[harmonic transition-state theory on RPBE//rev-vdW-DF2] reaction Zr(CH3)F3* → ZrF3* + CH3* on Al-terminated D0₂₃-ZrAl3(110): log10(kf/s⁻¹) at 200 °C = 6.8, log10(kf/s⁻¹) at 300 °C = 8.0, log10(kf/s⁻¹) at 400 °C = 8.9, log10 of the reverse rate coefficient in s⁻¹ per surface site at 300 °C, for unit coverages of the reacting species = 8.9
[RPBE//r2SCAN+rVV10] Ge(110), with one H on each top Ge atom, etch step (*Ge)(*GeH)GeF2 + F2(g) → (*GeH)GeF3 + *GeF (F2 breaking the Ge-Ge back bond; once the site has reacted with 1 HF), 1.36 nm² cell (remark: not checked against measurements): product energy relative to the separated reactants = -6.26 eV
[rev-vdW-DF2] α-Al2O3(0001) (hydroxylated, bridging OH: 15.3 nm⁻²), band of the Al-O stretch of OH bonded to two Al and Mo (mixed with the Al-O stretch of O bonded to two Al and Mo; one mode per cell) at the reacting site after the step O-H* + O-MoF5* → (O)2MoF4* + HF (earlier: MoF6 binds at O-H and loses F as HF), cell area 1.4 nm² (remark: the product may have lower forms): mean length of the bonds involved in the stretch = 1.847 angstrom
[one-shot HSE06 on r2SCAN+rVV10 orbitals and geometries] unsupported (-111) nanosheet comprising 6 cationic layers of m-ZrO2 (P21/c), clean surfaces, 1 substitutional Sn for Zr in a 44 Å² lateral cell, dopants in the second cation layer (remark: not checked against measurements): solution energy (taking up rutile SnO2 and giving off monoclinic ZrO2) = 0.551 eV per Sn
[B3LYP-D4/C-PCM] intermediate (INT) along the aqueous-phase pathway for In–P bond breaking by the OH⁻ anion in the In(OH)2(H2O)-PH2 cluster model of InP, 4 further explicit waters, etchant at 1 mol/L, hydrolysis; at this point: with the bond broken and no new group other than water on the metal: r(In–P_leaving) = 4.360 angstrom
[RPBE on r2SCAN geometries] TaN (P-62m), Cd migration by the interstitial mechanism (remark: not checked against measurements): diffusion barrier along [001] = 2.54 eV, migration energy for three-dimensional diffusion = 2.66 eV, energy of the true interstitial relative to the lowest-energy configuration, in which it occupies a host site = 0.09 eV, migration barrier for purely interstitial diffusion, without occupying a host lattice site = 2.46 eV
[HSE06 on r2SCAN+rVV10 geometries] gallium and gadolinium co-doped AlN, hexagonal BN-like polymorph with planarity enforced, 4.17% and 4.17% of cation sites respectively, fully relaxed, single Al44Ga2Gd2N48 SQS (remark: this method missed its lab check; 4f levels left out): calculated band-gap energy (counting any defect levels) = 4.2 eV
[transition-state theory with Eckart tunneling on PW6B95-D3(BJ)//ωB97X-D3(BJ)] the gas-phase protolysis Rh(CH2CHCH2)(CO)2 + CH3C(O)OH → Rh(CH3C(O)O)(CO)2 + CH3CHCH2 (remark: the same calculation in ωB97M-V missed its lab check on rates; part of the path wasn't followed, so the barrier may be higher): base-10 logarithm of the limiting high-pressure rate constant k∞ in cm³ molecule⁻¹ s⁻¹ at 100 °C = -24.4, base-10 logarithm of the limiting high-pressure rate constant k∞ in cm³ molecule⁻¹ s⁻¹ at 200 °C = -22.6, base-10 logarithm of the limiting high-pressure rate constant k∞ in cm³ molecule⁻¹ s⁻¹ at 300 °C = -21.4, base-10 logarithm of the limiting high-pressure rate constant k∞ in cm³ molecule⁻¹ s⁻¹ at 400 °C = -20.4